Calculated properties

At the r²SCAN level, ordered Sr$_{0.25}$Ca$_{0.75}$SnO$_3$ (Pm, #6) shows a rate of change of the band gap with pressure of 59.9 meV/GPa, a theoretical volumetric deformation potential of the energy gap of -9.87 eV, a theoretical dE_g^dir/d ln V of -10.3 eV and a bulk modulus of 165 GPa.
According to r²SCAN+rVV10, InAu$_2$GeTe$_4$ (I$\bar{4}$, #82) has a CIELAB lightness L* of 67, an a* (CIELAB colour) of 3, a colour coordinate b* of 1 and a C*$_{ab}$ of 3.
According to r²SCAN+rVV10, PtSe$_2$O$_5$ (C2/c, #15) has a K/G of 1.87, a longitudinal sound velocity of 2.76 km/s, a shear-wave speed c$_s$ of 1.54 km/s, an average elastic wave velocity v$_m$ of 1.72 km/s, a Debye temperature (Θ$_D$) of 210 K and a theoretical minimum κ$_L$ of 0.55 W/mK.
At the r²SCAN level, ZrPbF$_6$ (Fm$\bar{3}$m, #225) shows an E(VB) − E(VB−1) of 1.55 eV.